Calculated properties

PBE+D3(BJ) gives the (10-10) face of Au1 Cu3 Sn4 (space group P-3m1) (thickness t = 7.4 Å) (remark: doubtful: it includes the strain energy of another functional's geometry) a surface energy of 1.12 J/m2.